[optB86b-vdW on r2SCAN geometries] RuSi (ruthenium monosilicide) (Pm-3m), vacancy-mediated sodium diffusion, on Si's site, paired with a vacancy of Si, rich limits set by the pure elements or spontaneous vacancies, ignoring other compounds (remark: the same calculation in r2SCAN missed its lab check; may not be converged with the cell's size; diffusion in real samples may be far faster): activation energy of diffusion with equilibrium vacancies (Ru-rich) = 2.50 eV, activation energy of diffusion with equilibrium vacancies (Si-rich) = 3.10 eV
[PBEsol on r2SCAN geometries] OsAl (Pm-3m), vacancy-mediated calcium diffusion, on Os's site, paired with a vacancy of Os, rich limits set by the pure elements or spontaneous vacancies, ignoring other compounds (remark: the same calculation in r2SCAN missed its lab check; an upper bound; diffusion in real samples may be far faster): activation energy of diffusion with equilibrium vacancies (Os-rich) = 3.98 eV, activation energy of diffusion with equilibrium vacancies (Al-rich) = 3.27 eV
[DFT-r2SCAN] HfC (hafnium monocarbide) (Fm-3m), vacancy-mediated lanthanum diffusion, on Hf's site, paired with a vacancy of Hf, rich limits set by the pure elements or spontaneous vacancies, ignoring other compounds (remark: this method missed its lab check; an upper bound; a lower path may be missing; diffusion in real samples may be far faster): activation energy of diffusion with equilibrium vacancies (Hf-rich) = 10.80 eV, activation energy of diffusion with equilibrium vacancies (C-rich) = 9.36 eV
[PBEsol on r2SCAN geometries] TiTaN2 (I41/amd), V_{N}-mediated Mn_{N} diffusion, an ordered alloy (remark: the same calculation in r2SCAN missed its lab check; a lower path may be missing; diffusion in real samples may be far faster): activation energy of diffusion with equilibrium vacancies (against N2) = 4.19 eV
[RPBE on r2SCAN geometries] MoP (P-6m2), Sn migration by the vacancy mechanism, on P's site, paired with a vacancy of P, rich limits set by the pure elements or spontaneous vacancies, ignoring other compounds (remark: the same calculation in r2SCAN missed its lab check; diffusion in real samples may be far faster): activation energy of diffusion with equilibrium vacancies (Mo-rich) = 3.52 eV, activation energy of diffusion with equilibrium vacancies (P-rich) = 4.78 eV
[optB86b-vdW on r2SCAN geometries] TiB2 (titanium diboride) (P6/mmm), vacancy-mediated beryllium diffusion, on Ti's site, paired with a vacancy of Ti, rich limits set by the pure elements or spontaneous vacancies, ignoring other compounds (remark: the same calculation in r2SCAN missed its lab check; may not be converged with the cell's size; diffusion in real samples may be far faster): activation energy of diffusion with equilibrium vacancies (Ti-rich) = 10.00 eV, activation energy of diffusion with equilibrium vacancies (B-rich) = 6.71 eV
[optB86b-vdW on r2SCAN geometries] ZrC (Fm-3m), Pt migration by the vacancy mechanism, on C's site, paired with a vacancy of C, rich limits set by the pure elements or spontaneous vacancies, ignoring other compounds (remark: the same calculation in r2SCAN missed its lab check; diffusion in real samples may be far faster): activation energy of diffusion with equilibrium vacancies (Zr-rich) = 3.22 eV, activation energy of diffusion with equilibrium vacancies (C-rich) = 4.40 eV